Computed values

We ran rVV10 on Fe on the Cu site (Fe_Cu) in trigonal CuAs2Se [No. 156] (1 in every 9 substituted) and found that its lattice constant a is 3.838 Å, its unit-cell parameter c is 7.070 Å, its mean dopant–neighbour distance over the 4 closest atoms is 2.335 Å and its volume change per atom is 0.606 %.
We ran r²SCAN on a (100)-oriented surface of tetragonal CaZn2GaAl [No. 119] (4.1-Å-thick slab) and found that its surface energy γ is 1.06 J/m2.
When monoclinic Pt2FeNi2Si2 [No. 12] is calculated with r²SCAN, the isotropic Poisson ratio (VRH) is 0.360, the isotropic aggregate V_P is 4.982 km s⁻¹, the polycrystalline shear wave velocity is 2.328 km s⁻¹ and the θ_D from the mean sound velocity is 334.8 K.
When rhombohedral LaPtPdIn [No. 160] is calculated with r²SCAN+SOC, the average volume per atom is 22.3 A^3/atom.
When a neutral B vacancy (V_B) in tetragonal Y5BSe4 [No. 87] (cell size N_atoms = 40) is calculated with OFR2, the D(E) averaged from about 0.4 eV below to about 0.4 eV above E_F is 0.371 states/eV per atom.
When Ti3VCN3 [R3m] is calculated with GGA-PBEsol, the formation energy from the elements is -1.55 eV atom⁻¹.
We ran HSE on Au substituting for Pd (site 2 of 2) in Pd2NiAg3Sn2 [Pm] (1 in 8) and found that its D(E) averaged from about 0.4 eV below to about 0.4 eV above E_F is 0.331 states/eV per atom.
When a neutral Cu interstitial defect (Cu_i) in vacancy-ordered double perovskite potassium hexachlorotitanate [No. 225] (36 atoms per supercell, pure elements as reference) is calculated with SevenNet-l3i5 (machine-learned potential), the formation energy is 0.91 eV.
We ran HLE17 on the (11-20) surface of Zr2N2S [P-3m1] (5.4 Å film) and found that its CBM depth below vacuum is 3.93 eV.
When a (100) film of Ta6Ru5Rh (about 12 Å thick ({110} on the underlying tetragonal axes)) is calculated with GGA-PBEsol, the lattice constant a is 4.282 Å, the lattice constant b is 6.972 Å, the mean nearest-neighbor separation is 2.624 Å and the thickness excluding van der Waals radii is 10.53 Å.
When O on the N site (O_N) in monoclinic MgCoNi2N [No. 10] (1 in every 6 substituted) is calculated with r²SCAN, the D(E) averaged from about 0.4 eV below to about 0.4 eV above E_F is 0.424 states/eV per atom, the spin polarization P close to the Fermi level is -43.96 %, the total spin magnetic moment of the cell is 11.01 Bohr magnetons and the maximum atom-resolved spin moment is 1.470 Bohr magnetons.
When Nb2MoSi2 [P4/mbm] is calculated with SCAN, the D(E) averaged from about 0.4 eV below to about 0.4 eV above E_F is 0.565 states/eV per atom.
We ran PBEsol+DMFT on Li substituting for V (12-fold site) in V5Se4 [I4/m] (1 in 15) and found that its maximum PM-phase persistent d-shell moment is 0.536 Bohr magnetons and its instantaneous d-shell moment (maximum over sites) is 1.980 Bohr magnetons.
When a (010) film of CaPb2Te3 (about 10 Å thick, with Ba for the outermost Ca) is calculated with GGA-PBEsol, the mean nearest-neighbor separation is 3.146 Å, the thickness excluding van der Waals radii is 6.688 Å and the nearest-neighbour separation between a substitutional atom and the host film is 3.324 Å.
When neutral antisite Sb on the Fe sublattice (Sb_Fe) in filled skutterudite BaFe4Sb12 (cell size N_atoms = 34) is calculated with GGA-PBEsol, the D(E) averaged from about 0.4 eV below to about 0.4 eV above E_F is 0.375 states/eV per atom, the total spin magnetic moment of the cell is 0.000 Bohr magnetons and the maximum atom-resolved spin moment is 0.000 Bohr magnetons.
We ran GGA-PBEsol on a (11-20)-oriented film of Pd2AsTe (thickness ≈ 8 Å, S substituted for the outermost Te) and found that its vacuum work function is 5.06 eV.
We ran GGA-PBEsol on Ga on the Hg site (Ga_Hg) in tetragonal Na2HgSnSe4 [No. 82] (1 in every 4 substituted) and found that its energy of substitution is -0.40 eV.
When monoclinic In3NPSb [No. 8] is calculated with PET-OMAD-S (machine-learned potential), the average volume per atom is 24.4 A^3/atom.
When a (100)-oriented surface of tetragonal Pb4SnS5 [No. 87] (13.9-Å-thick slab) is calculated with HSE, the CBM depth below vacuum is 3.77 eV.
We ran GGA-PBEsol on Al substituting for Zn in Sc4Co3Zn [P4/mmm] (1 in 4) (remark: doubtful) and found that its total spin magnetic moment of the cell is 2.511 Bohr magnetons.
We ran r²SCAN+SOC on a (100)-oriented surface of tetragonal SrTe2 [No. 140] (13.8-Å-thick slab) and found that its CBM depth below vacuum is 3.63 eV.
When Ag on the Sr site (Ag_Sr) (4-fold site) in orthorhombic strontium hafnate [No. 63] (1 in every 8 substituted) is calculated with r²SCAN, the calculated largest eigenvalue gap in the neighborhood of the Fermi level is 4.123 eV and the calculated occupied-unoccupied gap is 0.409 eV. Experimentally, undoped SrHfO3 (cubic perovskite, Pm-3m) has a band gap of 6.1 eV.
When the (001) surface of MoGe2O6 [C2/c] (7.9 Å film) is calculated with HSEsol (remark: doubtful: the run may have ended in a false, metastable or unconverged electronic or spin state), the calculated energy gap is 0.00 eV.
We ran r²SCAN on Si on the Ga site (Si_Ga) (site 2 of 4) in orthorhombic InGa4AlP6 [No. 25] (1 in every 8 substituted) and found that its lattice constant a is 3.930 Å, its lattice constant b is 3.930 Å, its unit-cell parameter c is 16.31 Å, its mean dopant–neighbour distance over the 4 closest atoms is 2.280 Å and its volume change per atom is -0.771 %.
When a (010)-oriented surface of orthorhombic TiAl2 [No. 59] (7.5-Å-thick slab) is calculated with r²SCAN, the D(E) averaged from about 0.2 eV below to about 0.2 eV above E_F is 0.698 states/eV per atom.
When orthorhombic ordered MgSe0.5S0.5 [No. 42] is calculated with HSE, the avg. distance from S to its 4 NNs is 2.457 Å.
We ran LDA on P substituting for As in Cu5SnAs [P4/mmm] (1 in 4) and found that its D(E) averaged from about 0.4 eV below to about 0.4 eV above E_F is 0.268 states/eV per atom.
We ran GGA-PBEsol on the (010) surface of NbWMo4 [Cmm2] (11.2 Å film) and found that its D(E) averaged from about 0.2 eV below to about 0.2 eV above E_F is 0.699 states/eV per atom.
When tetragonal MgIr2In [No. 123] is calculated with r²SCAN, the lattice constant a is 4.448 Å and the unit-cell parameter c is 3.184 Å.
When a (001)-oriented surface of monoclinic Au5Ag2 [No. 15] (3.7-Å-thick slab) is calculated with HSE, the calculated energy gap is 0.00 eV.
We ran DD-r²SCANH on V substituting for Hf in Ba2HfTe4 [P21/m] (1 in 4) (remark: doubtful) and found that its calculated largest eigenvalue gap in the neighborhood of the Fermi level is 1.822 eV.
We ran PET-OMat-S (machine-learned potential) on trigonal Ru2Co3Ni [No. 156] and found that its elastic stiffness constant C44 is 95.03 GPa, its isotropic Poisson ratio (VRH) is 0.279, its isotropic aggregate V_P is 6.009 km s⁻¹, its polycrystalline shear wave velocity is 3.326 km s⁻¹ and its θ_D from the mean sound velocity is 481.2 K.